Compound  Space group  System  Theory  Remark  Result  experiment
Zn₈CdSe₉  Cm, #8  small pair separation  HSE06  -  lattice constant a 7.036 Å; lattice constant b 12.19 Å; lattice constant c 20.10 Å; shortest distance between the two Cd atoms 4.062 Å  -
molybdenum hemicarbide  P3̄1m, #162  -  PBEsol  -  calculated band gap 0.00 eV  Mo2C (phase not stated): band gap = 0 eV (a metal, no gap)
zircon-type lutetium vanadate  I4₁/amd, #141  (100) slab, 3.5 Å thick film  PBEsol  -  surface energy 0.70 J/m²  -
Pt₄S₃Se₃Te₂  P1, #1  As_Te center (site 1 of 2), 1 of 4 replaced  HSE06+D3(BJ)  -  density of states within about 0.4 eV of the Fermi level 0.173 states/eV per atom  -
ScHfN₂  P4/mmm, #123  (110) slab, 4.5 Å thick film  LDA  doubtful: it includes the strain energy of another functional's geometry  surface energy 2.00 J/m²  -
Ti₂ZnAl  P4/mmm, #123  Ti_Zn⁰ center, supercell of 32 atoms  vdW-DF2  -  density of states within about 0.4 eV of the Fermi level 1.000 states/eV per atom  -
ScBi₃Se₆  P2₁/m, #11  (010) slab, 6.0 Å thick film  r2SCAN  -  ionization energy 5.37 eV  -
VTe₂H  R3m, #160  sheet, 3 monolayers  HSE06+D3  -  calculated band gap 1.35 eV  -
Cu2B2S3Se  C2  Pd substituting for Cu, 1 in 8  optPBE-vdW  doubtful: it includes the strain energy of another functional's geometry  substitution energy 0.89 eV  -
YInGa₂Al₂N₆  C2, #5  -  LDA  -  electron effective mass 0.24 electron masses  -
Mg3Ir2PtIn3  P-62m  (10-10) surface, 19.7 Å film  r2SCAN+SOC  doubtful: it includes the strain energy of another functional's geometry  surface energy 1.21 J/m²  -
antiperovskite Ca₃SnO  Pm3̄m, #221  Bi_Ca center, 1 of 21 replaced  N12  -  calculated gap between filled and empty levels 0.000 eV  -
ZrMnFeP₂  I4̄m2, #119  Hf_Zr center, 1 of 5 replaced  PET-MAD-S 1.6 (machine-learned potential)  -  substitution energy 0.27 eV  -
GdAu2In  Fm-3m  -  r2SCAN  doubtful: it includes the strain energy of another functional's geometry  formation energy -0.74 eV per atom  -
ilmenite-type calcium metastannate  -  (101̄1) slab, 9.1 Å thick film  r2SCAN  -  surface energy 1.45 J/m²  -
ZnIn₂SnSb₄  I4̄2m, #121  (100) slab, 16.0 Å thick film  MS0  doubtful: it includes the strain energy of another functional's geometry  surface energy 0.71 J/m²  -